DFT results

Crystal, Case, Functional, Remark, Frozen-atom removal energy (to take neutral F far away with every atom frozen) [eV]
reconstructed clean monoclinic HfO2(001) after O → 2 F replacement at a density of 0.9 per nm², "recoil ejection of F from the surface, outward normal impulse on an outermost fluorine atom bound to the surface via 2 hafnium neighbors, 1.06 nm² simulation cell at 0 K", r2SCAN+rVV10 on r2SCAN geometries, not checked against measurements, 7.44